First-principles data

| Formula | Symmetry | Functional | Length of lattice vector a [Å] | Density [g cm⁻³] | Mean distance to the closest neighbouring atom [Å] | measured |
|---|---|---|---|---|---|---|
| cubic PbTiO3 | Pm-3m | PBE | 3.969 | 8.051 | 2.149 | a = 3.964 Å (cubic perovskite, cubic phase); PbTiO3 (P4mm): density 7.9 g/cm³ (single crystal) |